Computed values

Crystal & System & Method & Remark & Quadrupole coupling C_Q of ¹⁷O [MHz] \\
\hline
amorphous InGaZnO4 (cooled at 270 K/ps) & O atom (bonded to 2 In, 1 Ga and 1 Zn at 1.81 to 2.45 Å), defect-free, quenched sample 5 & r2SCAN with semicore states & such values missed their lab check; a learned potential made the glass & 2.46 \\